DFT results

Task: estimate the MACE-MPA-0 (machine-learned potential) result for RuAgRbCl6 in P312.
Answer: volume per atom 32.1 Å3/atom

Task: estimate the SCAN+rVV10 result for C3H3BrN2O3 in P21/m.
Answer: CBM effective mass 4.65 m_e

Task: estimate the SevenNet-l3i5 (machine-learned potential) result for chalcopyrite cadmium tin diphosphide (biaxial ε_∥ = -3%, (001) plane).
Answer: volume per atom 25.6 Å3/atom

Q: What does HSE06 hybrid DFT give for ordered Zr0.5Ti2.5GaO in Amm2?
A: The calculated bandgap is 0.00 eV.

Q: What does PBEsol+DMFT give for HfTa2Mn3 in P4/mmm?
A: The largest long-lived d-shell local moment in the paramagnetic state is 0.231 Bohr magnetons, the largest instantaneous d-shell magnetic moment is 1.794 Bohr magnetons and the m*/m_band is 1.317.

Q: What does rSCAN give for HfZrIr6B in F-43m (+3% biaxial strain in the (001) plane)?
A: The calculated bandgap is 0.00 eV.

Task: estimate the OFR2 result for Zn3Pt in I4/mmm.
Answer: density of states within about 0.2 eV of the Fermi energy 0.230 states/eV per atom and mean magnitude of the group velocity on the Fermi surface 9.802 10⁵ m/s

Task: estimate the DFT (PBEsol) result for Sr2Se3 in P-1.
Answer: volumetric mass density 4.699 g/cm³, average nearest-neighbour interatomic distance 2.842 Å, unit cell dimension a 4.630 Å, length of lattice vector b 5.267 Å, c-axis lattice parameter 6.322 Å and average distance from the Sr site to its 9 nearest neighbors 3.321 Å